β-silicon nitride, N vacancy, charge -2, spin 1/2, on the N site with 3 Si at a mean 1.74 Å, about Cs symmetry, nucleus: N with 3 Si at 1.73 to 1.74 Å, 3.4 Å from the atom with the most spin, mean of 2 alike
functional: HSE06 hybrid DFT
Np↑ − Np↓ in the atom's PAW sphere: 0.006 electrons